Within r²SCAN, the 99Ru Mössbauer spectrum of rhombohedral BaRu$_3$O$_{12}$ in R3c is found to have an isomer shift against Ru metal (Ru) of 0.86 mm/s, a quadrupole coupling (Ru) of -0.79 mm/s, a field gradient Vzz (Ru) of -10.3 ×10²¹ V/m² and a field gradient's asymmetry (Ru) of 0.47.

Within r²SCAN, the 99Ru Mössbauer spectrum of cubic Mn$_2$FeRu in F$\bar{4}$3m is found to have an isomer shift against Ru metal (Ru) of -0.06 mm/s, a quadrupole coupling (Ru) of 0.27 mm/s, a field gradient Vzz (Ru) of 3.52 ×10²¹ V/m² and a field gradient's asymmetry (Ru) of 0.00.